Calculated properties

Crystal & Case & Method & Remark & Result \\
\hline
a-InGaZnO4 (cooling rate 270 K/ps) & O atom (bonded to 1 In and 2 Ga; 3.21 Å from the defect) at an O vacancy holding one H (charge +1; as H on metal; the missing O was bonded to 2 In, 1 Ga and 1 Zn; nearest metals Ga at 1.8 Å, In at 2.2 Å, In at 2.3 Å, Zn at 2.4 Å and In at 3.6 Å) & r²SCAN & such values missed their lab check; a learned potential made the glass & C_Q(¹⁷O) 4.67 MHz; EFG asymmetry parameter η 0.59 \\
In-Ga-Zn oxide (amorphous, 1:1:2 metal atomic ratio) & O atom (bonded to 1 Ga and 3 Zn at 1.86 to 2.19 Å), defect-free, quenched sample 4 & HSE06 on r²SCAN geometries & such values missed their lab check; a learned potential made the glass; the sign means little, as η is near 1 & C_Q(¹⁷O) -3.13 MHz \\
am-Ga2O3 & O atom (bonded to 3 Ga at 1.86 to 1.94 Å) (the 3rd highest in coupling of 3 such), defect-free, quenched sample 2 & r²SCAN with semicore states & such values missed their lab check; a learned potential made the glass & C_Q(¹⁷O) 5.72 MHz \\
amorphous In-Ga-Zn oxide (In:Ga:Zn = 2:1:1) & O atom (bonded to 2 In, 1 Ga and 1 Zn at 1.87 to 2.43 Å), defect-free, quenched sample 3 & HSE06 on r²SCAN geometries & such values missed their lab check; a learned potential made the glass & C_Q(¹⁷O) -2.86 MHz \\
amorphous In-Ga-Zn oxide (In:Ga:Zn = 1:3:2) & O atom (bonded to 1 In and 2 Ga at 1.85 to 2.14 Å) (the lower in coupling of 2 such), defect-free, quenched sample 7 & r²SCAN with semicore states & such values missed their lab check; a learned potential made the glass & C_Q(¹⁷O) 3.57 MHz \\
amorphous In-Ga-Zn oxide (In:Ga:Zn = 1:2:1) & O atom (bonded to 1 Ga and 2 Zn; 3.05 Å from the defect) at an O vacancy (charge 0; the missing O was bonded to 2 Ga and 1 Zn; nearest metals Ga at 1.5 Å, Ga at 1.6 Å, Zn at 2.1 Å, Zn at 3.4 Å and Ga at 3.5 Å) & LAK on r²SCAN geometries & such values missed their lab check; a learned potential made the glass & C_Q(¹⁷O) 4.72 MHz \\
indium gallium oxide (amorphous, 1 In per 2 Ga) & O atom (bonded to 3 In and 1 Ga; 3.35 Å from the defect) at an O vacancy (charge +2; the missing O was bonded to 2 In and 2 Ga; nearest metals In at 2.1 Å, Ga at 2.4 Å, Ga at 2.5 Å, In at 2.5 Å and Ga at 3.6 Å) & LAK on r²SCAN geometries & such values missed their lab check; a learned potential made the glass; the sign means little, as η is near 1 & C_Q(¹⁷O) -1.67 MHz \\
In-Ga-Zn oxide (amorphous, 2:2:1 metal atomic ratio) & O atom (bonded to 3 In; 2.38 Å from the defect) at interstitial H (charge -1; as a hydroxyl; nearest metals Ga at 2.3 Å, In at 2.5 Å, In at 2.7 Å, In at 2.9 Å and Zn at 3.2 Å) & r²SCAN & such values missed their lab check; a learned potential made the glass; metals trap two of the electrons, and in HSE06 such forms are almost never as stable as charge +1 & C_Q(¹⁷O) 5.92 MHz; EFG asymmetry parameter η 0.12 \\
In-Ga-Zn oxide (amorphous, 5:1:3 metal atomic ratio) & O atom (bonded to 1 In, 1 Ga and 1 Zn; to 1 In, 1 Ga and 2 Zn without the defect; 3.15 Å from the defect) at an O vacancy (charge +2; the missing O was bonded to 2 In and 2 Zn; nearest metals Zn at 2.3 Å, In at 2.6 Å, Zn at 2.8 Å, In at 2.8 Å and Ga at 3.1 Å) & LAK on r²SCAN geometries & such values missed their lab check; a learned potential made the glass; includes a lasting rearrangement of the glass & C_Q(¹⁷O) 5.73 MHz \\
indium zinc oxide (amorphous, 1 In per 5 Zn) & O atom (bonded to 4 Zn; 2.96 Å from the defect) at an O vacancy holding one H (charge +1; as H on metal; the missing O was bonded to 4 Zn; nearest metals Zn at 2.0 Å, Zn at 2.1 Å, Zn at 2.2 Å, Zn at 2.6 Å and Zn at 3.6 Å) & HSE06 on r²SCAN geometries & such values missed their lab check; a learned potential made the glass; includes a lasting rearrangement of the glass; the sign means little, as η is near 1 & C_Q(¹⁷O) 2.04 MHz \\
indium gallium oxide (amorphous, 1 In per 1 Ga) & O atom (bonded to 1 In and 2 Ga at 1.81 to 2.24 Å), defect-free, quenched sample 2 & LAK on r²SCAN geometries & such values missed their lab check; a learned potential made the glass & C_Q(¹⁷O) 4.61 MHz \\
indium gallium oxide (amorphous, 1 In per 5 Ga) & O atom (bonded to 2 In and 1 Ga; 2.99 Å from the defect) at interstitial H (charge +1; as a hydroxyl; nearest metals Ga at 2.4 Å, Ga at 2.5 Å, In at 2.5 Å, Ga at 2.8 Å and Ga at 2.9 Å) & r²SCAN & such values missed their lab check; a learned potential made the glass & C_Q(¹⁷O) 4.11 MHz; EFG asymmetry parameter η 0.88 \\
indium zinc oxide (amorphous, 5 In per 1 Zn) & O atom (bonded to 4 In; 2.59 Å from the defect) at interstitial H (charge -1; as H on metal; nearest metals In at 1.8 Å, In at 2.6 Å, In at 2.7 Å, In at 3.0 Å and In at 3.1 Å) & HSE06 on r²SCAN geometries & such values missed their lab check; a learned potential made the glass; usually not the lowest form at this charge & C_Q(¹⁷O) -2.60 MHz \\
indium zinc oxide (amorphous, 1 In per 3 Zn) & O atom (bonded to 3 In and 1 Zn; to 3 In and 2 Zn without the defect; 3.04 Å from the defect) at interstitial H (charge +1; as a hydroxyl; nearest metals Zn at 2.4 Å, Zn at 2.4 Å, Zn at 2.5 Å, Zn at 2.9 Å and Zn at 2.9 Å) & LAK on r²SCAN geometries & such values missed their lab check; a learned potential made the glass & C_Q(¹⁷O) 4.15 MHz \\
In-Ga-Zn oxide (amorphous, 3:1:2 metal atomic ratio) & O atom (bonded to 2 In and 1 Ga at 1.87 to 2.23 Å), defect-free, quenched sample 3 & r²SCAN & such values missed their lab check; a learned potential made the glass & C_Q(¹⁷O) 5.13 MHz; EFG asymmetry parameter η 0.23 \\
In-Ga-Zn oxide (amorphous, 1:1:4 metal atomic ratio) & O atom (bonded to 4 Zn; 4.00 Å from the defect) at interstitial H (charge -1; as a hydroxyl; nearest metals Zn at 2.5 Å, In at 2.5 Å, Zn at 2.6 Å, Zn at 2.6 Å and In at 2.7 Å) & r²SCAN & such values missed their lab check; a learned potential made the glass; it may ionize in a larger cell; metals trap two of the electrons, and in HSE06 such forms are almost never as stable as charge +1; includes a lasting rearrangement of the glass; the sign means little, as η is near 1 & C_Q(¹⁷O) -2.32 MHz; EFG asymmetry parameter η 0.94 \\
In-Ga-Zn oxide (amorphous, 4:1:1 metal atomic ratio) & O atom (bonded to 1 In, 1 Ga and 1 Zn; to 2 In, 1 Ga and 1 Zn without the defect; 3.15 Å from the defect) at an O vacancy (charge 0; the missing O was bonded to 2 In, 1 Ga and 1 Zn; nearest metals Ga at 1.3 Å, In at 2.0 Å, In at 2.4 Å, Zn at 2.5 Å and In at 3.5 Å) & r²SCAN & such values missed their lab check; a learned potential made the glass & C_Q(¹⁷O) 3.93 MHz; EFG asymmetry parameter η 0.37 \\
indium gallium oxide (amorphous, 3 In per 1 Ga) & O atom (bonded to 4 In; 2.94 Å from the defect) at an O vacancy holding one H (charge +1; as H on metal; the missing O was bonded to 1 In and 2 Ga; nearest metals Ga at 1.7 Å, In at 2.2 Å, Ga at 2.4 Å, Ga at 2.7 Å and Ga at 3.5 Å) & r²SCAN & such values missed their lab check; a learned potential made the glass & C_Q(¹⁷O) 2.72 MHz; EFG asymmetry parameter η 0.86 \\